First-principles data

According to HSE06+BSE, Ac2NOCl (space group P3m1) has an Eb^exc of the direct-exciton ground state of 0.534 eV and a refractive index at λ = 589 nm from the Bethe–Salpeter equation of 2.337.